With hybrid DFT (HSE06), we obtain for the vacancy-H pair (Va_Hf–H_i) in monoclinic hafnium(IV) oxide (remark: the host may rearrange around v_Hf–H_i(-5); v_Hf–H_i(-5) may not be converged) a metastable (4-/5-) level relative to the valence band maximum of 3.69 eV and a metastable (4-/5-) level's depth below the conduction band minimum of 2.00 eV.